Within PET-MAD-S 1.6 (machine-learned potential), MgPbZnSnTe4 [P2/m] is found to have a shear modulus (Hill average) of 22.16 GPa, a Young's modulus (Hill average) of 57.00 GPa, a Poisson's ratio (Hill average) of 0.286, a longitudinal speed of sound in a polycrystal of 3.347 km/s, a transverse speed of sound in a polycrystal of 1.833 km/s and an elastic Debye temperature of 197.7 K.
Within PET-MAD-S 1.6 (machine-learned potential), Sr<sub>3</sub>MgN [Pm-3m] is found to have a shear modulus (Hill average) of 22.70 GPa, a Young's modulus (Hill average) of 56.19 GPa, an elastic constant C11 of 69.80 GPa, an elastic constant C12 of 18.67 GPa, an elastic constant C44 of 20.96 GPa and a Poisson's ratio (Hill average) of 0.238.
Within PET-OMat-S (machine-learned potential), ZrTiV<sub>2</sub>N<sub>2</sub> [Pm] is found to have a shear modulus (Hill average) of 97.65 GPa, a Young's modulus (Hill average) of 250.9 GPa, a Poisson's ratio (Hill average) of 0.285, a longitudinal speed of sound in a polycrystal of 7.342 km/s, a transverse speed of sound in a polycrystal of 4.027 km/s and an elastic Debye temperature of 578.0 K.
NaRuPb2O6 [R3] was studied in MACE-MPA-0 (machine-learned potential), where its shear modulus (Hill average) equals 23.53 GPa, its Young's modulus (Hill average) equals 60.85 GPa, its elastic constant C11 equals 102.2 GPa, its elastic constant C12 equals 46.41 GPa, its elastic constant C13 equals 28.58 GPa and its elastic constant C33 equals 56.51 GPa.